* Ti2W2C3 (001) surface [C2/m], 10.3 Å film: SOGGA density of states within about 0.2 eV of the Fermi level 0.505 states/eV per atom
* RbCrI3 (100) surface [C2/m], 6.8 Å film: PET-OMat-S (machine-learned potential) surface energy 0.05 J/m²
* Nb2WMoSe8 [P3m1], neutral Se vacancy (site 4 of 8), 36-atom cell: rMS-RPBEl density of states within about 0.4 eV of the Fermi level 0.415 states/eV per atom
* SnGe9 [I-4m2], Al_Sn center, 1 in 5: r2SCAN+SOC density of states within about 0.4 eV of the Fermi level 0.099 states/eV per atom
* YPtAg, (010)-oriented slab, about 14 Å thick (on the ordered crystal's own axes), with Lu for the outermost Y: DFT-PBEsol work function 2.96 eV
* Al5P2AsSb2 [Imm2]: DFT-PBEsol mean electron mass 0.34 electron masses
* LaTi3O7 [P21/m], Cl substituting for O (site 5 of 7), 1 in 28: mBEEF (remark: doubtful: it includes the strain energy of another functional's geometry) substitution energy 4.49 eV
* KNa4I5 [Immm], (100) surface, 9.2 Å film: WC ionization potential 5.60 eV